Simulation summary

DD-PBE0 on HSE06 geometries predicts that a vacancy of Ga next to interstitial H in zinc-blende GaAs (space group F-43m) (charge 0, spin 1, about Cs symmetry, nucleus: As with 3 Ga at 2.44 to 2.46 Å, with the most spin, mean of 2 alike) (remark: the ground state is unsure; the isotropic part lacks core polarization) has an A<sub>iso</sub>(⁷⁵As) of 117 MHz and a ⁷⁵As anisotropic hyperfine constant b (A∥ = a + 2b) of 59.1 MHz.